When the reaction Hf(NO3)4 → Hf(NO3)3* + NO3* on amorphous MoO₃ with 4.1 × 10¹⁴ OH/cm² (model of Mo native oxide) (1.46 nm² surface unit cell) is calculated with r²SCAN+rVV10 (remark: an unconfirmed saddle; one patch of a glass that a learned potential made), the Bader charge of the reacting Mo atom at the transition state is 2.86 e and the Bader charge of the reacting Hf atom at the transition state is 2.71 e.

We ran r²SCAN+rVV10 on the reaction Mo(NMe2)4 → Mo(NMe2)3* + NMe2* (Mo(NMe2)4 = tetrakis(dimethylamido)molybdenum) at a full inhibitor layer of aniline (bound by aniline → C6H6N* + ½ H2; 2.0 per nm²), less one molecule per cell, on bare W(110) (1.48 nm² cell) and found that its Bader charge of the reacting Mo atom at the transition state is 1.12 e and its Bader charge of the reacting N atom at the transition state is -1.15 e.

When the reaction Mo(C6H6)2 → C12H11Mo* + H* (by C-H scission) at a full inhibitor layer of (dimethylamino)trimethylsilane (bound by SiMe3(NMe2) → SiC5H14N* + ½ H2; 2.0 per nm²), less one molecule per cell, on Mo (110), bare (1.54 nm² surface unit cell) is calculated with r²SCAN+rVV10, the Bader charge of the reacting Mo atom at the transition state is 0.29 e, the Bader charge of the reacting C atom at the transition state is -0.38 e and the Bader charge of the reacting H atom at the transition state is -0.17 e.

We ran r²SCAN+rVV10 on the reaction O-MoCl4* + iPrOH → O-MoCl3(OiPr)* + HCl (co-reactant's ligand exchange; following O-H* + MoCl5 → O-MoCl4* + HCl; the grafted Mo is bonded to one O of the surface) on α-cristobalite SiO₂(101) with 4.9 single Si-OH groups per nm² (surface cell area 1.63 nm²) and found that its Bader charge of the reacting Mo atom at the transition state is 2.35 e and its Bader charge of the reacting Cl atom at the transition state is -0.45 e.

We ran r²SCAN+rVV10 on the reaction MoO2Cl2 → MoOCl2* + O* at a full inhibitor layer of pyridine (bound by pyridine → pyridine*; 2.5 per nm²) on bare Ru(0001) (1.57 nm² cell) and found that its Bader charge of the reacting Mo atom at the transition state is 2.00 e and its Bader charge of the reacting O atom at the transition state is -0.96 e.

When the reaction MoOF3* + H2 → MoHF3(OH)* on β-Si3N4(0001) with 6.0 OH and 6.0 NH per nm², carrying the product of O-H* + MoOF4 → O-MoOF3* + HF (1.50 nm² cell) is calculated with r²SCAN+rVV10 (remark: the precursor's own reaction is doubtful; the slab has a lower form), the Bader charge of the reacting Mo atom at the transition state is 2.89 e and the Bader charge of the reacting O atom at the transition state is -0.89 e.

When the reaction Mo(CO)5* + H2 → Mo(CO)4(H2)* + CO on amorphous TiO2 with 4.1 OH per nm², carrying the product of Mo(CO)6 → Mo(CO)5* + CO (1.46 nm² cell) is calculated with r²SCAN+rVV10 (remark: one patch of a glass that a learned potential made), the Bader charge of the reacting Mo atom at the transition state is 1.45 e and the Bader charge of the reacting C atom at the transition state is 1.18 e.

When the reaction O-H* + MoO2Cl2 → O-MoOCl2(OH)* on amorphous HfO₂ with 6.7 OH/nm² (1.19 nm² surface unit cell) is calculated with r²SCAN+rVV10 (remark: one patch of a glass that a learned potential made), the Bader charge of the reacting Mo atom at the transition state is 2.61 e.

We ran r²SCAN+rVV10 on the etch step SOCl2(g) → Cl (on 3 Mo) + SOCl (near the surface, with no covalent bond to it) (SOCl2 breaking its S-Cl bond) on monolayer MoS2, with one top S in 16 missing (1.40 nm² supercell) (remark: charges from the smooth valence density) and found that its Bader charge of the reacting Mo atom at the transition state is 1.18 e and its Bader charge of the reacting Cl atom at the transition state is -0.41 e.